DFT results

Formula & Functional & Single-crystal elastic constant C44 [GPa] & Voigt-Reuss-Hill Poisson ratio ν_VRH \\
\hline
B2 LiAg & PBEsol & 35.93 & 0.374 \\